First-principles data

| Compound | Symmetry | Method | Formation energy [eV/atom] | lab value |
|---|---|---|---|---|
| KMgBr3 | #62 | r²SCAN+rVV10 | -1.8 | - |
| V2O5 | #85 | r2SCAN meta-GGA | -2.5 | V2O5 (Pmmn): formation enthalpy -1600 kJ/mol (298 K) |
| KIrTe2 | #166 | r2SCAN meta-GGA | -0.6 | - |
| MgBeS2 | Pna21 | r²SCAN+rVV10 | -1.4 | - |
| ordered Cs0.5K0.5InSb4 | #3 | r²SCAN+rVV10 | -0.3 | - |
| KBa11Ru4H24O3F | Pm | r2SCAN meta-GGA | -1.0 | - |
| NbBeSi | #71 | r2SCAN meta-GGA | -0.4 | - |
| LiBiTe2O8 | #15 | r2SCAN meta-GGA | -1.2 | - |
| NbMoTcS6 | #1 | HSE06+D3 | -1.0 | - |
| HgPtSe | F-43m | r²SCAN+rVV10 | 0.1 | - |
| YScO3 | Pnma | r2SCAN meta-GGA | -3.9 | - |
| RbRhTe2 | #194 | r²SCAN+rVV10 | -0.7 | - |
| BaGe2PN5 | #19 | r²SCAN+rVV10 | -0.7 | - |
| HfRhSi | #189 | DFT (PBEsol) | -1.1 | - |
| K3VO4 | #198 | r²SCAN+rVV10 | -2.4 | - |
| LiZn3AlO8H8Br4Cl2 | P1 | r²SCAN+rVV10 | -1.3 | - |